Calculated properties

Within DFT-PBEsol, cubic ZnRhIrSi in F-43m is found to have a density of states within about 0.2 eV of the Fermi level of 0.465 states/eV per atom, a mean Fermi velocity of 3.972 10⁵ m/s, a shear modulus (Hill average) of 59.36 GPa, a Young's modulus (Hill average) of 165.1 GPa, an elastic constant C11 of 303.1 GPa and an elastic constant C12 of 225.7 GPa. tetragonal AgPtEuGe2 in I-4m2 was studied in PBEsol+SOC (remark: not the ground state), where its density of states within about 0.2 eV of the Fermi level equals 1.344 states/eV per atom, its largest spin moment on one atom equals 6.426 μB and its largest orbital moment on one atom, in size equals 0.474 μB.